Computed values

RPBE at r²SCAN's lattice run on monoclinic hafnium oxide (P21/c), Mg-for-Hf substitution, charge -2, C1 symmetry, atom: the defect's Mg, with 7 O as neighbours finished: single-atom (Einstein) wavenumber (stiffest axis, with all other atoms held) = 319 cm-1
DFT (r2SCAN) run on 4H-SiC (P63mc), Ti on Si's site next to interstitial O, 4H polytype, charge 0, Cs symmetry, atom: the defect's O, with 1 C, 1 Si and 1 Ti as neighbours (remark: the structure may be metastable in r2SCAN) finished: single-atom (Einstein) wavenumber (stiffest axis, with all other atoms held) = 1022 cm-1, single-atom (Einstein) wavenumber (middle axis, with all other atoms held) = 627 cm-1, single-atom (Einstein) wavenumber (softest axis, with all other atoms held) = 254 cm-1